Mg3Sb2O8 (R-3m, no. 166) by DFT-r2SCAN -> electron effective mass 0.33 mₑ
Li2CdGeS3Se (Cm, no. 8) by DFT-r2SCAN -> electron effective mass 0.25 mₑ